According to r2SCAN, Cr3IrN (space group Pm-3m) has a spontaneous magnetization of 0.34 T and a spin polarization of the density of states at the Fermi level of 8 %.